At the RPBE//rev-vdW-DF2 level, the elementary step CH₃CH₂OH* → CH₃CH₂O* + H* on CO-covered Ir(111) with 7.8 preadsorbed CO per nm² (surface cell area 1.03 nm²) (remark: the layer rearranges into a higher form than its reference, and a lower one may exist; any barrier to entering the layer is left out) shows a saddle-point energy with respect to the gaseous reactant of 1.60 eV.